Simulation summary

## PtAu (P4/nmm, tetragonal)
EAM (force field) results
volume: 16 Å³ per atom

## Cd<sub>3</sub>SSe<sub>2</sub> (Cmc2<sub>1</sub>, orthorhombic)
PET-OMat-S+D3(BJ) (machine-learned potential) results
volume: 27 Å³ per atom

## Mg<sub>4</sub>RhPd<sub>2</sub>Au (R-3m, rhombohedral), -2% uniaxial deformation along [0001]
GGA-PBEsol results
volume: 15 Å³ per atom

## Ga<sub>3</sub>Al<sub>2</sub>Bi<sub>2</sub>Sb<sub>3</sub> (C2, monoclinic)
HSE results
volume: 30 Å³ per atom